First-principles data

Crystal & Case & Method & Remark & Defect level (-1/-2) above E$_{V}$ of a-Si$_{3}$N$_{4}$ [eV] \\
\hline
O vacancy near the interface of SiO2 on Si3N4 (model 2) & layer: amorphous SiO$_{2}$, distance from interface 1: 0.6 Å, bonded atoms: 2 Si & HISS & one site in one model; one charge is only metastable; the same calculation in HSE06 missed its lab check & 5.39 \\